## Li<sub>2</sub>AlF<sub>5</sub> (P-3, no. 147)
r²SCAN results
E<sub>f</sub>: -3.50 eV atom⁻¹

## Li<sub>2</sub>MnF<sub>5</sub> (C2/c, no. 15)
r²SCAN+rVV10 results
density: 3.31 g cm⁻³
energy above the lowest-energy combination of other phases: 2 meV/atom
cohesive energy: 4.45 eV atom⁻¹

## Fe3Sn (Pm-3m)
r²SCAN results
density: 8.49 g cm⁻³
cohesive energy: 4.22 eV atom⁻¹
electronic DOS g(E<sub>F</sub>): 0.392 per eV per atom

## thallium cadmium triiodide (TlCdI<sub>3</sub>) (Cc, no. 9)
r²SCAN results
calculated energy gap: 2.25 eV

## KOsO<sub>2</sub>F<sub>2</sub> (I4/mcm, no. 140)
r²SCAN+rVV10 results
density: 5.72 g cm⁻³
energy above the lowest-energy combination of other phases: -4 meV/atom
cohesive energy: 4.81 eV atom⁻¹
electronic DOS g(E<sub>F</sub>): 0.23 per eV per atom

## AgCoP<sub>2</sub>Se<sub>6</sub> (P2/c, no. 13)
r²SCAN+rVV10 results
calculated direct gap E<sub>g</sub>^dir: 1.08 eV

## FeVF<sub>6</sub> (P4/mmm, no. 123)
r²SCAN linear response results
magnon bandwidth from linear-response theory: 61 meV
Weiss constant θ from linear-response J<sub>ij</sub>: -450 K
spin-wave velocity v<sub>sw</sub> from linear-response theory: 20.8 km s⁻¹

## Gd<sub>2</sub>NiSiI (P6<sub>3</sub>mc, no. 186)
r²SCAN+rVV10 results
density: 7.43 g cm⁻³
energy above the lowest-energy combination of other phases: -96 meV/atom
cohesive energy: 5.02 eV atom⁻¹
electronic DOS g(E<sub>F</sub>): 0.10 per eV per atom